Simulation summary

- hcp Tm in P6_3/mmc: GGA-PBE max. atomic spin moment ms 1.213 Bohr magnetons; vs observed: ordered moment = 7 μB (hexagonal, for Tm, neutron diffraction)
- PtHgSeTe in P4/mmm: PET-OMAD-S (machine-learned potential) bulk modulus B 102 GPa
- BiTaO4 in I41/amd, -1% uniaxial strain along [001]: GGA-PBEsol energy relative to the unstrained structure 0.984 meV atom⁻¹, σ_uniaxial (tensile > 0) -1.912 GPa
- Heusler Ni2MnSn in Fm-3m: WC density of states within about 0.2 eV of the Fermi energy 0.666 states/eV per atom, ⟨vF⟩ 4.376 10⁵ m/s, spin polarization near EF -28.00 %, max. atomic spin moment ms 3.452 Bohr magnetons